rev-vdW-DF2 run on Ru-doped Cu(111) (one substitutional dopant, site 2.1 Å below the surface) (remark: this method missed its lab check on pure metals) finished: ΔE_sub (Ru from Ru(s), Cu to Cu(s)) = 1.16 eV, seg. energy (ref. like site at depth 4.1 Å, negative favors this site) = 0.17 eV